Simulation summary

At the rev-vdW-DF2 level, the reaction H2O* + O* → 2 OH* on Al/Cu-terminated η2-CuAl(001) (axes b < c < a) (remark: not checked against measurements) shows a reaction energy (each species adsorbed separately) of -0.83 eV.

According to r2SCAN+rVV10, the reaction O-ZrCl(OH)2* + H2O → O-Zr(OH)3* + HCl (co-reactant's ligand exchange; following O-H* + ZrCl4 → O-ZrCl3* + HCl and then O-ZrCl3* + H2O → O-ZrCl2(OH)* + HCl and then O-ZrCl2(OH)* + H2O → O-ZrCl(OH)2* + HCl; the grafted Zr is bonded to one O and one OH of the surface) on α-cristobalite SiO2(101) with 4.9 single silanols per nm² (1.63 nm² cell) has a calculated gap of the thin slab with its surface states (before the step) of 5.72 eV and a calculated gap of the thin slab with its surface states (after the step, with any gaseous product gone) of 6.41 eV.

According to HSE06 ΔSCF on r2SCAN+rVV10 geometries, a C atom (in C2H3O2; bonded to 3 H and C) of the adsorbed product of the step OH* + AcOH → OAc* + H2O on hydroxylated cubic bixbyite In2O3(111) (3.4 bridging OH/nm²) (θ = 0.56 nm⁻²) (remark: the product may have lower forms) has a core-level C 1s binding energy (from the vacuum level of the adsorbate-free surface, calibrated to one measured line) of 289.90 eV.

At the r2SCAN level, an O atom (bonded to 2 Ga and 2 Zn; 2.44 Å from the defect) at an O vacancy holding two H (charge 0; as two H on metals; the missing O was bonded to 3 Ga; nearest metals Ga at 1.8 Å, Ga at 2.1 Å, Ga at 2.2 Å, Ga at 3.1 Å and Zn at 3.4 Å) in gallium zinc oxide (amorphous, 5 Ga per 1 Zn) (remark: such values missed their lab check; a learned potential made the glass) shows a quadrupole coupling C_Q of ¹⁷O of 4.20 MHz and a field-gradient asymmetry η of 0.29.